formula  space group  case  functional  remark  EA [eV]  measured
InBP2  R3m  (11-20) surface, 5.4 Å film  DFT (PBE)  -  4.04  -
rutile stannic oxide  -  (100)-oriented surface, film thickness 7.2 Å  DFT (PBEsol)  -  6.32  SnO2 (P42/mnm): electron affinity 4.8 eV
BiSbSTe2  R3m  sheet, 1 layer  HSE06@PBE  doubtful  4.06  -
WMoSe4  Pmmn  sheet, 1 layer  PBE+D3(BJ)  -  3.66  -
wurtzite cadmium(II) sulfide  -  (10-10)-oriented surface, film thickness 18.2 Å  SCAN  -  4.63  CdS (P63mc): electron affinity 4.5 eV (approximate value)
chalcopyrite copper indium sulfide  -  (110)-oriented surface, film thickness 7.9 Å  PBEsol+D3  -  4.50  CuInS2 (chalcopyrite, I-42d): electron affinity 4.04 eV
Sn3SeTe2  P-3m1  (10-10)-oriented surface, film thickness 15.1 Å  DFT (PBEsol)  -  4.16  -
hexagonal gallium(II) telluride  P6_3/mmc  nanosheet, number of layers: 1  DFT-LDA  -  3.76  -